First-principles data

InSb2S4Cl (C2/m), at 300 K
functional: r2SCAN+rVV10
a-axis lattice thermal conductivity: 1.1 W m⁻¹ K⁻¹
b-axis lattice thermal conductivity: 2.5 W m⁻¹ K⁻¹
κ_L,c: 0.64 W m⁻¹ K⁻¹

Sr3BiAlO6 (P2_1/c), T/K = 300
functional: r2SCAN
cubic anharmonicity of the forces at classical thermal amplitudes as a percentage of the harmonic term: 16
percent of heat-carrying phonon scattering due to four-phonon processes: 5
coherences' conductivity κ_C as a percentage of total lattice thermal conductivity: 13

Ba3Lu4O9 (R32)
functional: r2SCAN
E_form: -3.5 eV/atom

gadolinium copper oxide (Cmce)
functional: r2SCAN
one-dimensional rms displacement of Gd atoms at 298 K: 0.074 Å
one-dimensional rms displacement of Cu atoms at 298 K: 0.071 Å
one-dimensional rms displacement of O atoms at 298 K: 0.088 Å

fluorite thorium oxide, mobile electrons
functional: r2SCAN with spin–orbit coupling
peak thermoelectric power factor per relaxation time at 300 K: 68 ×10¹⁰ W/(m K² s)
peak thermoelectric power factor per relaxation time at 600 K: 96 ×10¹⁰ W/(m K² s)
peak thermoelectric power factor per relaxation time at 900 K: 110 ×10¹⁰ W/(m K² s)

Ti4SnO10 (P-1), electrons
functional: HSE06 with spin–orbit coupling
thermoelectric power (TEP) at 600 K with doping of 1e+18 per cubic centimetre: -683 μV/K
thermoelectric power (TEP) at 600 K with doping of 1e+19 per cubic centimetre: -485 μV/K
thermoelectric power (TEP) at 600 K with doping of 1e+20 per cubic centimetre: -293 μV/K
thermoelectric power (TEP) at 600 K with doping of 1e+21 per cubic centimetre: -134 μV/K

BaGaSnH (P3m1), hole carriers
functional: r2SCAN with spin–orbit coupling
remark: The undoped crystal's own electrons and holes change the coefficient by 10 μV/K or more up to 10¹⁸ per cm³ at 600 K and up to 10¹⁹ at 900 K, and the second set's often at heavier doping and lower temperature too. Those values hang on the gap, and on giving electrons and holes the same relaxation time. r2SCAN usually makes a gap too narrow. HSE06 gives these bands a gap of 0.69 eV
thermoelectric power (TEP) at 300 K with doping of 1e+18 per cubic centimetre: 243 μV/K
thermoelectric power (TEP) at 300 K with doping of 1e+19 per cubic centimetre: 112 μV/K
thermoelectric power (TEP) at 300 K with doping of 1e+20 per cubic centimetre: 62 μV/K

ordered W0.5Mo0.5Te0.5Se0.5S (P3m1), T/K = 600
functional: r2SCAN+rVV10
median heat-carrier speed in the least thermally conductive direction: 1.3 km s⁻¹
κ-weighted median phonon lifetime for transport along the least conductive direction: 67 ps